Simulation summary

With SCAN, we obtain for tetragonal Pb₂Ru₂O₅ [P4/mmm, tetragonal] a density of states within about 0.2 eV of the Fermi level of 0.670 states/eV per atom. Calculations on orthorhombic ScNbGa₂ [Pmmm, orthorhombic] with SCAN yield a density of states within about 0.2 eV of the Fermi level of 0.544 states/eV per atom and a mean Fermi velocity of 4.480 10⁵ m/s. With DFT (PBEsol), we obtain for InNaO [P4/mmm] (+1% biaxial strain in the (001) plane, other dimensions held) a density of states within about 0.2 eV of the Fermi level of 0.223 states/eV per atom, an energy relative to the unstrained cell of 0.743 meV/atom and a mean in-plane stress, positive in tension of 0.924 GPa. With DFT (PBEsol), we obtain for full-Heusler Co₂MnGa (pressure: 12 GPa) a density of states within about 0.2 eV of the Fermi level of 0.493 states/eV per atom, a mean Fermi velocity of 2.078 10⁵ m/s, a spin polarisation near the Fermi level of 82.49 %, a largest spin moment on one atom of 2.580 μB, a Drude plasma energy (mean over directions) of 2.190 eV and a resistivity times mean free path, ρλ (mean over directions) of 26.24 10⁻¹⁶ Ω m². Experimentally, Co2MnGa (L21, Fm-3m) at ambient pressure has an ordered moment of 3 μB (for Mn). Calculations on orthorhombic InSbS₄ [Cmmm, orthorhombic] (in the unit cell of InSbSe₄) with DFT (PBE) (remark: doubtful) yield a density of states within about 0.2 eV of the Fermi level of 0.874 states/eV per atom. With rSCAN, we obtain for orthorhombic IrAuRuAl [Pmmm, orthorhombic] (pressure: 9 GPa) a density of states within about 0.2 eV of the Fermi level of 0.711 states/eV per atom and a mean Fermi velocity of 4.413 10⁵ m/s. Calculations on orthorhombic TiMo [Cmmm, orthorhombic] with DFT-LDA yield a density of states within about 0.2 eV of the Fermi level of 1.206 states/eV per atom and a mean Fermi velocity of 4.465 10⁵ m/s. Calculations on tetragonal La₂Ni₂In [P4/mbm, tetragonal] with DFT (PBEsol) yield a density of states within about 0.2 eV of the Fermi level of 0.659 states/eV per atom. Calculations on rhombohedral Co₂Fe₃ [R3̄m, rhombohedral] with DFT (PBEsol) yield a density of states within about 0.2 eV of the Fermi level of 1.079 states/eV per atom, a spin polarisation near the Fermi level of -66.71 % and a largest spin moment on one atom of 2.592 μB. With rSCAN, we obtain for orthorhombic Hf₂VCN₂ [Imm2, orthorhombic] (-1.5% equibiaxial strain in (010)) (remark: not the ground state; doubtful) a density of states within about 0.2 eV of the Fermi level of 0.478 states/eV per atom. With DFT (PBEsol), we obtain for AuLi3 [P4/mmm] (remark: doubtful) a density of states within about 0.2 eV of the Fermi level of 0.338 states/eV per atom and a mean Fermi velocity of 8.287 10⁵ m/s. With PW91, we obtain for rhombohedral AgAsSe₂ [R3̄m, rhombohedral] (pressure: 1 GPa) a density of states within about 0.2 eV of the Fermi level of 0.115 states/eV per atom. Calculations on AgPbAs [P42/mmc] (at 6 GPa) with AM05 yield a density of states within about 0.2 eV of the Fermi level of 0.258 states/eV per atom. With DFT (PBEsol), we obtain for tetragonal Ag₂CaSiO₄ [I4̄2m, tetragonal] a density of states within about 0.2 eV of the Fermi level of 0.030 states/eV per atom. With DFT (PBEsol), we obtain for NbP [P-6m2] a density of states within about 0.2 eV of the Fermi level of 0.286 states/eV per atom and a mean Fermi velocity of 3.080 10⁵ m/s. Calculations on hexagonal WVS₂Se₂ [P6̄m2, hexagonal] (in the unit cell of WMoS₂Se₂) with PBE+D3(BJ) yield a density of states within about 0.2 eV of the Fermi level of 0.241 states/eV per atom, a spin polarisation near the Fermi level of -4.59 % and a largest spin moment on one atom of 0.782 μB.